Computed values

the gas-phase protolysis SiBr4 + HN(CH3)2 → SiBr3N(CH3)2 + HBr | ωB97X-D3(BJ) | entropy of activation at 298 K and 1 bar (singlet pathway, from separated reactants) -171.2 J/(mol K) | vibrational zero-point component of Δ‡H on the singlet PES referenced to the separated reactants 5.6 kJ mol⁻¹
monoclinic ZrO2 (P21/c), La on Zr's site next to a vacancy of O, charge -2, spin 1/2, on the O site with 3 Zr at a mean 2.09 Å, about C1 symmetry, nucleus: Zr with 7 O at 2.06 to 2.26 Å, 3.55 Å from the atom with the most spin | r2SCAN on HSE06 geometries (remark: not checked against measurements) | quadrupole interaction constant eQV_zz/h for zirconium-91 -21.9 MHz
initially bare monoclinic HfO2(-111), after adding 10.7 HF per nm², one impact of a neutral 25 eV Ar atom, incident at 90° to the surface plane, undeflected path 1.26 Å from H and 1.79 Å from F, respectively 0.3 and 0.2 Å beneath the highest host atom, depth positive below that atom, target temperature 0 K | r2SCAN molecular dynamics (remark: one trajectory, not a mean) | distance from the impinging particle to its closest neighbor after 1.2 fs of simulation time 3.11 Å | distance from the impinging particle to its closest neighbor after 7.1 fs of simulation time 2.53 Å | distance from the impinging particle to its closest neighbor after 13 fs of simulation time 1.99 Å | distance from the impinging particle to its closest neighbor after 19.1 fs of simulation time 1.60 Å | distance from the impinging particle to its closest neighbor after 25.6 fs of simulation time 1.71 Å | distance from the impinging particle to its closest neighbor after 32.8 fs of simulation time 1.75 Å
iridium oxide (#136), diffusion of interstitial Cl, host O pushed off its site and replaced by Cl in the relaxed initial state | PBEsol on rescaled r2SCAN geometries (remark: not checked against measurements; an unconverged hop may be higher; a lower path may have been missed; reaching this path from the most stable site may cost more) | activation energy for migration along [001] neglecting zero-point energy 0.13 eV | diffusion barrier along [001] with r2SCAN zero-point correction 0.11 eV
CH₃NC(CH₃)NCH₂ on the (101̄5) surface of ruthenium precovered with 23.6 boron atoms per nm², supercell area of 1.35 nm² | RPBE//rev-vdW-DF2 (remark: the same calculation in rev-vdW-DF2 missed its lab check on clean surfaces; the surface itself rearranges; the search may have missed a lower arrangement of the layer) | adsorbate binding energy (negative = attractive) -4.01 eV | change in adsorption energy relative to the clean surface (positive = weaker binding) -1.69 eV
reactant complex of the gas-phase oxidative addition Rh(hfac)(CO)2 + N2H4 → Rh(hfac)(NH2)2(CO)2, singlet; hfac: hexafluoroacetylacetonate | ωB97M-V//ωB97X-D3(BJ) (remark: not checked against measurements) | H − H(separated reactants) at 298 K -33.9 kJ mol⁻¹
GaAl7N8 (Cm), Au on Ga's site, an ordered alloy | DD-RSH-CAM (remark: spin-orbit coupling matters here, and is left out; less sure for a partly filled d or f shell) | ε(+1/0) − Ev 1.74 eV | Ec − ε(+1/0) 4.24 eV | ε(0/-1) − Ev 2.56 eV | Ec − ε(0/-1) 3.43 eV | ε(-1/-2) − Ev 3.13 eV | Ec − ε(-1/-2) 2.85 eV
elementary step CH₃CHCH* → CH₃CCH* + H* on the Al/Cu-terminated θ-CuAl₂(101) surface | harmonic transition-state theory on rev-vdW-DF2 (remark: this method missed its lab check on barriers) | log10 of the rate constant of the forward reaction in s⁻¹ at 200 °C 1.6 | log10 of the rate constant of the forward reaction in s⁻¹ at 300 °C 3.5 | log10 of the rate constant of the forward reaction in s⁻¹ at 400 °C 4.9 | log10 of the reverse rate constant in s⁻¹ at 300 °C, per site at unit coverages 4.5
Ge segregated to the coincidence interface between Mo(110) and Si-terminated 3C-SiC(111), 1 solute per 0.84 nm², 6:5 surface unit cell match, twist angle 19.5°, SiC strain 2.3% and 0.2% | DFT-PBEsol (remark: the same calculation in r2SCAN missed its lab check; an idealized interface, with no sites tried inside the SiC) | Rice-Wang embrittlement energy per solute atom, signed negative for embrittlers and positive for cohesion enhancers, solute ending up on the Mo fracture surface -1.49 eV
clean Rh(111), ordered monolayer of the phosphonic acid C2H7O3P (R-PO(OH)2 → RPO3H* + ½ H2, R = ethyl), 4.6 molecules/nm², 2 per cell | optB88-vdW on rev-vdW-DF2 geometries (remark: not checked against measurements) | SAM formation energy per molecule vs the unfunctionalized surface and gas-phase precursor (negative if exothermic) -1.72 eV
amorphous SiO₂ terminated with 2.1 OSiMe3 and 2.1 OH per nm², O atom (in C7H6O; bonded to C, and to Si of the surface) of reacted benzaldehyde (turned into C8H9O (with CH3 from the slab, on Si)), coverage 0.69 × 10¹⁴ cm⁻² | HSE06 ΔSCF on r2SCAN+rVV10 geometries (remark: its lab check passed, but had no case like this; one small patch, and a learned potential made the glass; the surface is metastable, as it has a lower form; other products may be lower) | binding energy Eb of the oxygen 1s level with respect to the vacuum level of the surface without adsorbates (calibrated to one measured line) 536.76 eV | oxygen 1s core-electron binding energy shift (ΔCEBE) from the same level in the substrate -0.78 eV
Pt on Si's site near the interface of SiO2 on Si(001) (model 3), 3.4 Å on the silicon side of interface no. 1 | TASK (remark: one site in one model; one charge is only metastable) | (+1/0) charge transition level above the Si VBM -0.35 eV | (-1/-2) charge transition level above the Si VBM 1.19 eV
aqueous conversion of [Pb(C2H7NO)(OH)(H2O)]⁺ (seesaw, singlet, ligand bound by 1 alcohol OH and 1 amine N, protonated at coordinated alcohol O) to [Pb(C2H6NO)(H2O)2]⁺ (seesaw, singlet, ligand bound by 1 alcohol O and 1 amine N), balanced by liquid water; ligand, in any protonation state: ethanolamine | ωB97M-V/SMD//B3LYP-D4 with 12 explicit outer waters and a learned potential's vibrations (remark: not checked against measurements; unsure by about 10 kJ/mol) | standard Gibbs free energy change at 25 °C 20.0 kJ mol⁻¹
a-InGaO (In:Ga = 2:1), In atom (bonded to 6 O; 3.16 Å from the defect) at interstitial H (charge -1; as H on metal; nearest metals In at 1.9 Å, In at 1.9 Å, Ga at 2.6 Å, In at 3.2 Å and Ga at 3.3 Å) | LAK on r2SCAN geometries (remark: such values missed their lab check, which had only other elements; a learned potential made the glass; usually not the lowest form at this charge; includes a lasting rearrangement of the glass) | ¹¹⁵In C_Q 135 MHz
zinc oxide, Cu–Mg complex (Cu_Zn–Mg_Zn), charge 0, spin 1/2, about C1 symmetry, nucleus: O with 3 Zn at 1.96 to 1.97 Å and 1 Cu at 1.99 Å, 1.99 Å from the atom with the most spin | r2SCAN on HSE06 geometries (remark: in a test radical the isotropic part was over 25% off the all-electron value) | ¹⁷O Fermi contact term -9.57 MHz | electron–nuclear dipolar coupling constant T for ¹⁷O (A∥ = A_iso + 2T) -7.64 MHz
the aqueous cleavage of the Si-Ge bond of SiH(GeH3)2-GeH3 (a cluster model of SiGe) by HF with H3O⁺, 3 further explicit waters, etchant at 1 mol/L, its parts already together, direct path with no adduct | B3LYP-D4/C-PCM (remark: this method missed its lab check; a lower path may exist; ωB97M-V's barriers for Ge and SiGe are far above those from measured etch rates) | ΔG at 25 °C from the lower to the upper of the two points defining the ωB97M-V barrier 152.6 kJ mol⁻¹
amorphous In-Ga-Zn-O (In:Ga:Zn = 2:1:1), O atom (bonded to 1 In, 1 Ga and 2 Zn; 2.92 Å from the defect) at an O vacancy (charge 0; the missing O was bonded to 3 In and 1 Zn; nearest metals In at 1.8 Å, Zn at 2.1 Å, In at 2.3 Å, In at 2.3 Å and Ga at 3.3 Å) | HSE06 on r2SCAN geometries (remark: such values missed their lab check; a learned potential made the glass; the sign means little, as η is near 1) | nuclear quadrupole coupling constant C_Q of ¹⁷O 2.72 MHz
SnGeSSe in SnS-type monolayer form, Ge and Se up, Sn and S down, diagonal-displacement phase, variable-cell relaxed | r2SCAN+rVV10 (remark: not checked against measurements) | ΔE vs. the polar structure 54.39 meV per 4-atom cell
gaseous PtMe3(NH2), name: amidotrimethylplatinum | B2GP-PLYP-D3(BJ)//ωB97X-D3(BJ) (remark: not checked against measurements; an electronic state is unsure; lacks the spin-orbit correction) | vertical detachment energy (VDE) of the anion 3.15 eV
tetragonal polymorph of HfO₂ (P42/nmc) with 12.5% of its cation sites taken by Al and 6.25% by Mo, zero stress, one Hf₂₆Al₄Mo₂O₆₄ special quasirandom structure (SQS) | DFT-PBEsol (remark: the same calculation in r2SCAN+rVV10 missed its lab check; the tetragonal cell is distorted, and is tetragonal only on average) | ΔE relative to the polar Pca2_1 phase -34.5 meV per formula unit
loss of one H atom from adsorbed CH₃C(CH₃)NCCHN to the Co/Si-terminated CoSi₂(110) surface, leaving CH₃C(CH₂)NCCHN* and H* | r2SCAN+rVV10//rev-vdW-DF2 (remark: not checked against measurements) | reaction energy E_rxn, non-interacting separate adsorbates 0.14 eV
slab model of the tetragonal ZrO₂ (101) surface (P42/nmc, free-standing, 6 cation layers), indexing cell 3.6 × 3.6 × 5.2 Å, adsorbates: none, defects per 45 Å² cell: 1 Ba_Zr and 1 V_O, dopant location: middle layers | r2SCAN+rVV10 (remark: not checked against measurements; includes the doped film's leaving its phase) | E_sol(Ba) per Ba, rocksalt BaO absorbed, monoclinic ZrO₂ expelled 0.754 eV per Ba | absolute change in vacuum-level offset upon doping 0.45 eV
H loss from adsorbed cyclo[CH(CH₃)CH₂CH₂CH₂CH₂] to give adsorbed cyclo[C(CH₃)CH₂CH₂CH₂CH₂] and adsorbed H on Sc/Si-terminated ScSi(010) (axes ordered c < a < b) | optB88-vdW//rev-vdW-DF2 (remark: not checked against measurements) | reaction energy E_rxn, non-interacting separate adsorbates 0.02 eV
aqueous acid–base equilibrium [Cd(C₆H₄O₂)(H₂O)₃] ⇌ [Cd(C₆H₄O₂)(OH)(H₂O)]⁻ + H⁺ + H₂O, ligand, in any protonation state: catecholate | DLPNO-CCSD(T)/CBS//B3LYP-D4 plus ωB97M-V/SMD solvation with no outer waters and a literature proton hydration energy (remark: the same calculation in ωB97M-V/SMD missed its lab check; the method's mean absolute error on like measurements is 4.4 log units) | pK_a at 25 °C 12.3
3C-silicon carbide (#216), native C interstitial, net magnetization 0 μB (q = +2), 1 μB (q = +1) | DFT-HSE06 (remark: such energies were too low in their lab check) | vertical photoluminescence energy for electron capture at charge +2 0.59 eV | vertical excitation energy from the defect level to the CBM, initial charge state +1 1.72 eV | vertical emission energy for radiative capture of a hole by the defect in charge state +1 0.51 eV | E_abs for hole photoemission to the valence band from q = +2 (vertical) 1.64 eV
a-In₂O₃, reaction In-O + H2 → In-H + H-O of one molecule with one In-O bond, transition state, at a typical 2.24 Å In–O bond, attacked In bonded to 6 O, leaving O to 4 In at 97°, 99° and 111° to the bond | r2SCAN+rVV10 (remark: a learned potential made the glass; reducing the cations instead may be far more favourable) | partial charge of the attacked indium from Bader analysis 1.89 e | QTAIM charge of the leaving O atom -1.26 e | atoms-in-molecules (AIM) net charge of the molecule's attacking hydrogen -0.18 e | atoms-in-molecules (AIM) net charge of the transferred hydrogen 0.17 e
Ir(100) slab, initially bare, with F surface coverage of 27.2 atoms per square nanometre, removal of one surface atom as IrF4(g), 1.18 nm² supercell | rev-vdW-DF2//r2SCAN+rVV10 (remark: not checked against measurements; a rebuilt layer, which a real surface needn't reach; an upper bound) | energy cost of removal at the easiest site found, with any ligands abstracted from the surface 1.26 eV
tantalum nitride (#189), ε phase, (112̄0)[0001] shear, other stress components relaxed | RPBE (remark: the same calculation in r2SCAN missed its lab check) | theoretical strength in shear τth (first local maximum of the Cauchy stress) 22.8 GPa
N on O's site in amorphous In-Zn oxide (In:Zn = 5:1), at an O site originally bonded to In at 2.05 Å, In at 2.09 Å, In at 2.09 Å | DFT-HSE06 (remark: a learned potential made the glass; not checked against measurements, and a related check on crystals missed; the RPA puts such levels lower in energy; one site in one model; may include the glass's own relaxation; includes a lasting rearrangement of the glass) | Ec − ε(+1/-1) 0.33 eV
clean W(110), reaction NH3 → NH2* + H* (dissociative adsorption), 1.13 nm² supercell | r2SCAN+rVV10 (remark: not checked against measurements) | pre-reaction adsorption energy, negative when bound -1.34 eV | E(product) − E(separated reactants) -2.30 eV
magnesium oxide, Sc atom occupying a Mg lattice site, charge +1, atom: Mg with 6 O at 2.07 to 2.14 Å, 3.0 Å from the defect | HSE06 ΔSCF on r2SCAN geometries (remark: such values missed their lab check, which had only other elements; the frozen core may make Mg's shifts 10 to 20% too large) | Mg 2p core-level shift (CLS) referenced to the ideal bulk crystal 0.45 eV
[Zr(C₆H₅O₃)(OH)(H₂O)₄]²⁺ in aqueous solution, pentagonal bipyramidal, singlet, ligand bound by 1 carbonyl O and 1 phenolic O; ligand, in any protonation state: maltolate | ωB97M-V/SMD//B3LYP-D4 with no outer waters | Wiberg bond order between Zr and the ligand's phenolic O 0.62 | Zr–ligand carbonyl O Wiberg bond index 0.49 | Zr-OH bond order (Wiberg) 1.07 | smallest WBI between Zr and a coordinated water molecule 0.32 | highest WBI among the Zr–H2O bonds 0.37